Simulation summary

When V_Si in hafnon (HfSiO4) (charge -1, spin 1/2, about C1 symmetry, nucleus: Hf with 8 O at 1.97 to 2.40 Å, 3.2 Å from the atom with the most spin) is calculated with DD-PBE0 on HSE06 geometries, the net spin on the atom (in its Voronoi cell) is -0.001 electrons.
When the C_N-Al_Si associate in beta-Si3N4 [P6_3/m, hexagonal] (charge +1, spin 1/2, on the N site with 3 Si at a mean 1.73 Å, about C1 symmetry, nucleus: Si with 3 N at 1.71 to 1.73 Å and 1 C at 1.93 Å, 1.93 Å from the atom with the most spin, the higher in isotropic coupling's size of 2 such) is calculated with PBEsol on HSE06 geometries, the net spin on the atom (in its Voronoi cell) is 0.004 electrons.
When Ti_i in 4H-SiC (4H polytype, charge 0, spin 1, about Cs symmetry, nucleus: Ti with 6 C at 2.13 to 2.36 Å and 6 Si at 2.20 to 2.46 Å, part of the defect and with the most spin) is calculated with DD-PBE0 on HSE06 geometries (remark: the ground state is unsure), the net spin on the atom (in its Voronoi cell) is 0.966 electrons.
When the H_i-F_i associate in monoclinic HfO2 (charge +1, spin 1/2, about C1 symmetry, nucleus: Hf with 7 O at 2.07 to 2.20 Å, 2.17 Å from the atom with the most spin) is calculated with HSE06, the net spin on the atom (in its Voronoi cell) is -0.016 electrons, the net s spin on the atom (in its PAW sphere) is -0.001 electrons, the net p spin on the atom (in its PAW sphere) is -0.001 electrons and the net d spin on the atom (in its PAW sphere) is -0.015 electrons.
We ran r2SCAN on HSE06 geometries on In on Si's site next to interstitial C in diamond cubic Si [Fd-3m] (charge 0, spin 1/2, about Cs symmetry, nucleus: Si with 1 C at 1.80 Å, 3 Si at 2.33 to 2.48 Å and 1 In at 3.02 Å, 1.8 Å from the atom with the most spin) (remark: sensitive to the k-mesh) and found that its net spin on the atom (in its Voronoi cell) is 0.002 electrons.
When N_Si in zinc-blende Si0.5Ge0.5 (an ordered alloy, charge 0, spin 1/2, about Td symmetry, nucleus: Ge with 1 N at 2.13 Å and 3 Si at 2.44 Å, with the most spin, mean of 4 alike) is calculated with r2SCAN on HSE06 geometries, the net spin on the atom (in its Voronoi cell) is 0.092 electrons.
When the N_O-N_O associate in α-quartz SiO2 (charge -1, spin 1/2, about C1 symmetry, nucleus: Si with 3 O at 1.63 Å and 1 N at 1.67 Å, 1.67 Å from the atom with the most spin) is calculated with DD-PBE0 on HSE06 geometries (remark: HSE06, which gave the structure, may spread the hole too far), the net spin on the atom (in its Voronoi cell) is 0.014 electrons.
When Si_N in w-AlN (charge +1, spin 1, about Cs symmetry, nucleus: Si with 4 Al at 2.26 to 2.41 Å, part of the defect and with the most spin) is calculated with r2SCAN on HSE06 geometries, the net spin on the atom (in its Voronoi cell) is 0.947 electrons.
We ran HSE06 on Cu on Ga's site in wurtzite GaN [P63mc] (charge 0, spin 1, about Cs symmetry, nucleus: Cu with 4 N at 1.96 to 1.99 Å, part of the defect and with the most spin) and found that its net spin on the atom (in its Voronoi cell) is 0.837 electrons, its net s spin on the atom (in its PAW sphere) is -0.009 electrons, its net p spin on the atom (in its PAW sphere) is 0.030 electrons and its net d spin on the atom (in its PAW sphere) is 0.787 electrons.
We ran HSE06 on the V_O-B_Si associate in sinoite (Si2N2O) (charge 0, spin 1/2, about C1 symmetry, nucleus: Si with 3 N at 1.73 to 1.74 Å, with the most spin) and found that its net spin on the atom (in its Voronoi cell) is 0.653 electrons, its net s spin on the atom (in its PAW sphere) is 0.095 electrons, its net p spin on the atom (in its PAW sphere) is 0.163 electrons and its net d spin on the atom (in its PAW sphere) is 0.015 electrons.
We ran r2SCAN on HSE06 geometries on Fe on Al's site in α-Al2O3 [R-3c] (charge +2, spin 3/2, about C3 symmetry, nucleus: Fe with 6 O at 1.80 to 1.91 Å, part of the defect and with the most spin) and found that its net spin on the atom (in its Voronoi cell) is 2.495 electrons.
We ran HSE06 on the V_Ge-V_Ge associate in diamond-cubic Ge [Fd-3m, cubic] (at the measured lattice, charge -1, spin 1/2, about Cs symmetry, nucleus: Ge with 3 Ge at 2.48 to 2.50 Å, with the most spin, mean of 2 alike) (remark: this charge is never the stable one; may be spin-contaminated) and found that its net spin on the atom (in its Voronoi cell) is 0.221 electrons, its net s spin on the atom (in its PAW sphere) is 0.048 electrons, its net p spin on the atom (in its PAW sphere) is 0.086 electrons and its net d spin on the atom (in its PAW sphere) is 0.001 electrons.
We ran r2SCAN on HSE06 geometries on N on O's site next to a vacancy of O in InGaZnO4 [P2/m] (Ga and Zn ordered in rows, charge 0, spin 1/2, on the O site with 2 Ga and 2 Zn at a mean 1.99 Å and the O site with 2 Ga and 2 Zn at a mean 2.03 Å, about C1 symmetry, nucleus: In with 6 O at 2.14 to 2.22 Å, 3.6 Å from the atom with the most spin) (remark: this charge is never the stable one) and found that its net spin on the atom (in its Voronoi cell) is 0.004 electrons.
We ran DD-PBE0 on HSE06 geometries on V_O in zircon (ZrSiO4) (charge -1, spin 1/2, about Cs symmetry, nucleus: Zr with 7 O at 2.21 to 2.37 Å, with the most spin) and found that its net spin on the atom (in its Voronoi cell) is 0.691 electrons.